r2SCAN+rVV10 gives InSnTe [R-3m] (at 300 K) an a-axis lattice thermal conductivity of a single 100 nm grain of 3.2 W/m·K, an intragrain lattice thermal conductivity along b for a grain size of 100 nm of 3.2 W/m·K and a single-grain lattice thermal conductivity κl (c axis, 100 nm grain) of 0.53 W/m·K.